{"compound": "Cl diffusion along the coincidence interface of Cu(111) with two sheets of 2H-MoS2", "system": "domain-matched at 19:12 surface unit cells, 6.6° twist, MoS2 carrying strains of -0.2% and -0.2%", "method": "r2SCAN+rVV10", "remark": "the same calculation in r2SCAN missed its lab check; an idealized interface", "vacancy-mediated migration barrier of substitutional Cl on Cu sites along [-101], as an Cl–vacancy pair [eV]": 1.14, "vacancy-mediated migration barrier of substitutional Cl on Cu sites along [1-21], as an Cl–vacancy pair [eV]": 1.14}
{"compound": "Cl diffusion along the coincidence interface of Cu(111) with C-terminated 3C-SiC(-1-1-1)", "system": "domain-matched at 13:9 surface unit cells, 13.9° twist, SiC carrying strains of -1.4% and -1.4%", "method": "DFT (r2SCAN)", "remark": "this method missed its lab check; an idealized interface", "vacancy-mediated migration barrier of substitutional Cl on Cu sites along [-101], as an Cl–vacancy pair [eV]": 1.75, "vacancy-mediated migration barrier of substitutional Cl on Cu sites along [1-21], as an Cl–vacancy pair [eV]": 1.75}